We ran PBE0-D3(BJ)//ωB97X-D3(BJ) on the gas-phase dissociative electron attachment e⁻ + S(NEtMe)2 → S(NEtMe) + NEtMe⁻ (remark: not checked against measurements) and found that its thermochemical threshold at 0 K is 1.42 eV.
We ran CCSD(T)//ωB97X-D3(BJ) on the gas-phase dissociative electron attachment e⁻ + MgCp(iPr) → Mg(iPr)⁻ + Cp (remark: not checked against measurements) and found that its thermochemical threshold at 0 K is 2.70 eV.